Simulation summary

1. clean Cu(111), ordered monolayer of the carboxylic acid C13H26O2 (R-COOH → RCOO* + ½ H2, R = dodecyl), 3.64 molecules per nm², 1 per cell: rev-vdW-DF2 (remark: this kind of calculation missed its lab check; such tilts were far too large) polar angle of the tail axis measured from the substrate normal 49 deg
2. bare W(110), ordered monolayer of the amine C4H11N (R-NH2 → RNH2*, R = butyl), 3.54 molecules per nm², 1 per cell: rev-vdW-DF2 (remark: this kind of calculation missed its lab check; such tilts were far too large) polar angle of the tail axis measured from the substrate normal 59 deg
3. bare monoclinic WO3(001), ordered monolayer of the phosphonic acid C11H25O4P (R-PO(OH)2 → RPO3H* + H*, R = 11-hydroxyundecyl, H* on a surface anion), 1.84 molecules per nm², 1 per cell: rev-vdW-DF2 (remark: this kind of calculation missed its lab check; such tilts were far too large; protons moved, so the layer isn't quite the equation's product) polar angle of the tail axis measured from the substrate normal 70 deg
4. bare monoclinic HfO2(-111), ordered monolayer of the alcohol C12H26O (R-OH → RO* + H*, R = dodecyl, H* on a surface anion), 2.29 molecules per nm², 1 per cell: rev-vdW-DF2 (remark: this kind of calculation missed its lab check; such tilts were far too large) polar angle of the tail axis measured from the substrate normal 67 deg
5. bare Au(111), ordered monolayer of the thiol C6HF5S (R-SH → RS* + ½ H2, R = pentafluorophenyl), 2.75 molecules per nm², 1 per cell: rev-vdW-DF2 (remark: this kind of calculation missed its lab check; without the metal adatoms that real thiolates bind; such tilts were far too large; without the herringbone reconstruction) polar angle of the tail axis measured from the substrate normal 47 deg
6. bare α-Al2O3(0001), ordered monolayer of the sulfonic acid C8H18O3S (R-SO3H → RSO3* + H*, R = octyl, H* on a surface anion), 5.11 molecules per nm², 1 per cell: rev-vdW-DF2 (remark: this kind of calculation missed its lab check; such tilts were far too large) polar angle of the tail axis measured from the substrate normal 32 deg
7. clean (101) facet of anatase-phase TiO<sub>2</sub>, ordered monolayer of the thiol C4H10S (R-SH → RS* + H*, R = butyl, H* on a surface anion), 2.58 molecules per nm², 1 per cell: rev-vdW-DF2 (remark: this kind of calculation missed its lab check; such tilts were far too large; protons moved, so the layer isn't quite the equation's product) polar angle of the tail axis measured from the substrate normal 70 deg
8. bare Mo(110), ordered monolayer of the phosphonic acid C8H19O3P (R-PO(OH)2 → RPO3* + H2, R = octyl), 4.77 molecules per nm², 1 per cell: rev-vdW-DF2 (remark: this kind of calculation missed its lab check; such tilts were far too large) polar angle of the tail axis measured from the substrate normal 35 deg